## cubic Sc7 Se8 (space group Fm-3m)
r2SCAN, for the best-conducting or the mean polarisation results
energy of the lowest plasmon for the best-conducting or the mean polarisation: 1.90 eV

## monoclinic Na1 Nb1 O6 Ti1 Y1 (space group P21)
r2SCAN+rVV10, from the Fermi surface results
mean plasma frequency: 1.50 eV